According to PBEsol, MgYAlPb2 [P3m1] has a ΔHf of -0.18 eV/atom.

At the PBEsol level, NaCu₃TiS₄ [P-43m] shows a ΔHf of -0.82 eV/atom.

At the BEEF-vdW level, ordered CdTe₀.₇₅Se₀.₂₅ [Amm2] shows a ΔHf of -0.44 eV/atom.

According to MS2, Ti₂VB₆ [P6/mmm] has a ΔHf of -0.93 eV/atom.

According to rev-vdW-DF2, Mg₂CdN₂ [I4/mmm] (remark: doubtful: it includes the strain energy of another functional's geometry) has a ΔHf of -0.40 eV/atom.

According to PET-OMat-S (machine-learned potential), Ge3Sn3C2 [Pmm2] has a ΔHf of 0.45 eV/atom.

According to HSE06, ordered Ba₃Sr₀.₅Ca₁.₅Mg [Imm2] has a ΔHf of 0.05 eV/atom.

According to HSE06, CuSn₂Sb [R-3m] (remark: doubtful: it includes the strain energy of another functional's geometry) has a ΔHf of 0.15 eV/atom.

According to MACE-MPA-0 (machine-learned potential), Hg₂Ag₃ [C2/m] has a ΔHf of 0.04 eV/atom.

According to PET-OMAD-S (machine-learned potential), Ti₃Pt₃Ge₂Sn [I-4m2] has a ΔHf of -0.87 eV/atom.

According to vdW-DF-cx, HfTiMnAu [P4mm] has a ΔHf of -0.40 eV/atom.

According to WC, Ta₃W₄Mo [Pmm2] (remark: doubtful: it includes the strain energy of another functional's geometry) has a ΔHf of 0.08 eV/atom.

According to HSE06, Ti₂Pt [I4/mmm] has a ΔHf of -0.79 eV/atom.

According to PET-OMat-S (machine-learned potential), Sc₃Ru₃BP₂ [P-62m] has a ΔHf of -1.04 eV/atom.

At the LDA level, hexagonal La₂O₃ shows a ΔHf of -3.72 eV/atom. In experiments on it, the formation enthalpy is -3.723 eV/atom.

At the PBEsol level, Ir2InGa [P4/mmm] shows a ΔHf of -0.24 eV/atom.

According to vdW-DF-cx, Ag₁₀PtAu [Fmmm] has a ΔHf of -0.01 eV/atom.

According to r2SCAN+rVV10, Ga₃Al₂P₄N [R3m] has a ΔHf of -0.47 eV/atom.

At the r2SCAN+SOC level, Ba₂CaSbBr₂Cl [P4/mmm] shows a ΔHf of -2.11 eV/atom.

According to r2SCAN+D3(BJ), ordered Mg₀.₂Hg₀.₄Zn₀.₄S [Imm2] (remark: doubtful: it includes the strain energy of another functional's geometry) has a ΔHf of -0.82 eV/atom.

At the RPA@r2SCAN level, zinc-blende CdO shows a ΔHf of -1.16 eV/atom. Experiment gives CdO (fcc, Fm-3m) a formation enthalpy of -258.2 kJ/mol, or -1.338 eV/atom (298 K).

According to LAK, Hf₂TiCN₂ [I4/mmm] (remark: doubtful: it includes the strain energy of another functional's geometry) has a ΔHf of -1.60 eV/atom.

At the r2SCAN level, Ga₃Sn [Pm-3m] shows a ΔHf of 0.19 eV/atom.

According to MACE-MPA-0 (machine-learned potential), Cu₄Zn₂Al [I4/mmm] has a ΔHf of -0.01 eV/atom.